HfTa3V4C8 [Pm], neutral Hf-on-Ta antisite (site 1 of 3), 32-atom cell by r²SCAN+SOC → average DOS within approximately ±0.4 eV of the Fermi level 0.400 states/eV per atom
Y₅AgZn₂ [Fmmm, no. 69], Cd incorporated on the Zn sublattice, 1 in 8 by HSE → average DOS within approximately ±0.4 eV of the Fermi level 0.830 states/eV per atom
theta-Al₂Cu [I4/mcm, no. 140], Ta incorporated on the Cu sublattice, 6.25% Ta by r²SCAN → average DOS within approximately ±0.4 eV of the Fermi level 0.339 states/eV per atom
La3Ir8In [Cm], Ru substituting for Ir (site 2 of 4), 1 in 24 by r²SCAN → average DOS within approximately ±0.4 eV of the Fermi level 0.860 states/eV per atom